Simulation summary

Task: estimate the optB88-vdW//rev-vdW-DF2 result for CH3CH(CH3)NC(CH3)NC(CH3)CH3(a) → CH3CH(CH3)NC(CH3)NC(CH2)CH3(a) + H(a) on the Cu(111) facet (remark: the same calculation in rev-vdW-DF2 missed its lab check).
Answer: intrinsic activation energy of the surface step, from the adsorbed reactant 0.63 eV and saddle-point energy with respect to the gaseous reactant -0.48 eV

Q: What does r²SCAN give for an H atom (neighbours Ga at 1.61 Å (which has 4 O), Zn at 1.74 Å (3 O); nearest O at 2.45 and 2.54 Å) at interstitial H (charge -1; as H on metal; nearest metals Ga at 1.6 Å, Zn at 1.7 Å, Ga at 2.5 Å, Ga at 3.0 Å and In at 3.0 Å) in amorphous 2:3:1 indium-gallium-zinc oxide (remark: such values missed their lab check, which had only other elements; a learned potential made the glass; usually not the lowest form at this charge; includes a lasting rearrangement of the glass)?
A: The NQCC C_Q for ²H is 0.089 MHz and the electric-field-gradient (EFG) asymmetry η is 0.07.

Q: What does RPBE + harmonic transition-state theory on rescaled r²SCAN geometries and vibrations give for S_{i} diffusion in cubic scandium trialuminide (Al3Sc) (#221) (remark: not checked against measurements; most of the impurity would be trapped at vacancies, so a measured diffusivity would be lower)?
A: The log₁₀[D(100 °C)/(m² s⁻¹)] is -16.7, the log₁₀[D(400 °C)/(m² s⁻¹)] is -12.4, the log₁₀[D(800 °C)/(m² s⁻¹)] is -10.5, the Arrhenius activation energy Ea of diffusion at 400 °C is 0.71 eV and the log₁₀[D₀/(m² s⁻¹)] at 400 °C is -7.1.

Task: estimate the HISS result for an interface-adjacent O vacancy in the Al2O3/In0.5Ga0.5As(001) heterostructure with a cation-terminated In0.5Ga0.5As surface (4.5 Å into the amorphous Al2O3 from interface 2, the lower cation-terminated (001) face of In0.5Ga0.5As against Al2O3, at a site bonded to 3 Al) (remark: one site in one model; one charge is only metastable; a lower structure may be missing; the same calculation in HSE06 missed its lab check).
Answer: ε(+2/+1) − E_VBM, In0.5Ga0.5As 2.28 eV and ε(+2/0) − E_VBM, In0.5Ga0.5As 2.31 eV

Q: What does LAK on r²SCAN geometries give for In2O3 (Ia-3) with Ga on 1.56% of the In sites (4.8×10²⁰ cm⁻³) (periodic array of neutral dopants, site beside 6 O, at the undoped r2SCAN lattice, site symmetry -3, no spin-orbit coupling) (remark: not checked against measurements; another form is close in energy, and other methods may prefer it)?
A: The free-carrier-to-dopant ratio n_free/N_dop (carriers in host bands) is 0.00.

Task: estimate the r²SCAN molecular dynamics result for a knocked-on oxygen atom in disilicon dinitride oxide (Si2N2O) (sinoite structure, axes c < b < a, bonded to 2 Si, 200-atom cell at 0 K, kicked along [0.34 -0.12 -1], 70° from pointing at a bonded neighbour, on a line that passes 0.9 Å from the N atom 3.4 Å ahead) (remark: not checked against measurements).
Answer: E_stored (relaxed defects, E_PKA = 10.9 eV) 7.25 eV and E_stored (relaxed defects, E_PKA = 11.9 eV) 7.32 eV

Task: estimate the RPBE + defect scattering theory result for off-center O on Al's site in Ru2Al3 (I4/mmm) (the 4e Al site) (remark: not checked against measurements).
Answer: isotropic average of the dilute-limit defect resistivity per at.% 53.2 μΩ cm per at.%

Task: estimate the LAK result for a stack of monoclinic HfO2(001) between Ti3AlC(001) electrodes (interface 2) (remark: one small model of the interface; the same calculation in HSE06 failed its lab check on electron barriers).
Answer: p-type SBH, EF − E_VBM(oxide) 4.10 eV